Simulation summary

| Crystal | Space group | System | Functional | Remark | Result |
|---|---|---|---|---|---|
| SnAg₆Sr₂ | P3̄m1, #164 | (101̄0) slab, film thickness 10.3 Å | HSE | - | DOS near E_F (about ±0.2 eV) 0.388 states/eV per atom |
| ZnAuPdMg | - | thin (110)-oriented layer, ~13 Å thick, outermost Au replaced by Ag | GGA-PBEsol | - | DOS near E_F (about ±0.2 eV) 0.392 states/eV per atom |
| Pd₈MnV₂ | C2/m, #12 | (100) slab, film thickness 13.2 Å | GGA-PBEsol | doubtful | DOS near E_F (about ±0.2 eV) 0.965 states/eV per atom; degree of spin polarisation around E_F 13.96 %; maximum spin magnetic moment on a single atom 3.895 μB |
| TaHf₂S₅Te | Cm, #8 | 2D form, thickness 1 layer | MS-PBEl | - | DOS near E_F (about ±0.2 eV) 0.348 states/eV per atom |
| Al₂Sr₃Ge₂ | Immm, #71 | (010) slab, film thickness 7.2 Å | HISS | - | DOS near E_F (about ±0.2 eV) 0.457 states/eV per atom |
| Mg3HfNi4 | P4/mmm | (110) surface, 6.5 Å film | HSE | doubtful | DOS near E_F (about ±0.2 eV) 0.304 states/eV per atom |
| Fe2CoNi4 | R3m | (11-20) surface, 6.2 Å film | r²SCAN | - | DOS near E_F (about ±0.2 eV) 0.890 states/eV per atom; degree of spin polarisation around E_F -63.42 %; maximum spin magnetic moment on a single atom 3.248 μB |
| Pd2CuIn | I4/mmm | (100) surface, 10.1 Å film | GGA-PBEsol | doubtful | DOS near E_F (about ±0.2 eV) 0.372 states/eV per atom |
| Cu₂ScSi | Cmcm, #63 | (001) slab, film thickness 6.3 Å | HSE | - | DOS near E_F (about ±0.2 eV) 0.397 states/eV per atom |
| Fe5Pt3Pd2 | P4/mmm | - | GGA-PBEsol | - | DOS near E_F (about ±0.2 eV) 0.633 states/eV per atom; degree of spin polarisation around E_F -44.87 %; shear modulus (VRH average) 104.5 GPa; Young's modulus (Voigt–Reuss–Hill average) 270.4 GPa; single-crystal elastic constant C11 415.8 GPa; single-crystal elastic constant C12 82.43 GPa |
| PdBaGe₃ | I4mm, #107 | - | r²SCAN | - | DOS near E_F (about ±0.2 eV) 0.366 states/eV per atom |
| Sn₅Ag | Cmmm, #65 | (010) slab, film thickness 14.7 Å | WC | doubtful | DOS near E_F (about ±0.2 eV) 0.458 states/eV per atom |